r2SCAN with semicore states gives an In atom (bonded to 5 O at 2.08 to 2.19 Å) in a-InGaZnO (In:Ga:Zn = 4:2:3) (sample 1, generated by quenching, no defect introduced) (remark: such values missed their lab check, which had only other elements; a learned potential made the glass) a ¹¹⁵In quadrupolar coupling constant C_Q of 299 MHz.
LAK on r2SCAN geometries gives an In atom (bonded to 6 O at 2.10 to 2.34 Å) in a-InGaZnO (In:Ga:Zn = 3:1:1) (sample 3, generated by quenching, no defect introduced) (remark: such values missed their lab check, which had only other elements; a learned potential made the glass; the sign means little, as η is near 1) a ¹¹⁵In quadrupolar coupling constant C_Q of -147 MHz.